Formula, Space group, System, Theory, net spin moment [Bohr magnetons per atom]
Fe12GaGe3, "Imm2, #44", FM, SOGGA, 1.55
Fe2PdPtTe8, "C2/m, #12", -, PBEsol+SOC, 0.13